Cu3AuLi16 (I4/m) by MACE-MPA-0 (machine-learned potential) => bulk modulus 23 GPa
BaOsFeO₆ (P312, trigonal), Osᵢ⁰, 27 atoms/cell by BLYP (remark: doubtful) => density of electronic states g(E) within roughly 0.4 eV on either side of the Fermi level 0.471 states/eV per atom, spin polarisation of the electronic states near the Fermi level -4.33 %, total magnetic moment per cell 8.771 μB, max. atomic spin moment ms 3.397 μB
Cs2NaVO4 (P21/m) by PBEsol => calculated electronic band gap 3.98 eV
Mn₃Ga, thin (101̄0)-oriented layer, ~9 Å thick, outermost Ga replaced by Zn by HSE06 (remark: doubtful: the cells may be in different spin or electronic states, so their differences needn't come from the stated change) => net magnetization 2.23 μB per atom
WPt₂Ni (I4/mmm, tetragonal) by r²SCAN => formation energy from the elements -0.24 eV/atom
Sc₄Pt₂AuAg(112̄0) (R3̄m, rhombohedral), slab thickness = 11.7 Å by PBEsol => work function 3.66 eV
Fe₂Pt₄Ni₅ (C2/m, monoclinic) by PBEsol => a-axis lattice constant 13.30 Å, lattice constant b 3.695 Å, unit cell dimension c 5.719 Å
rutile VO₂ by MS2 => density of electronic states g(E) within roughly 0.4 eV on either side of the Fermi level 0.386 states/eV per atom, spin polarisation of the electronic states near the Fermi level 99.61 %, max. atomic spin moment ms 1.098 μB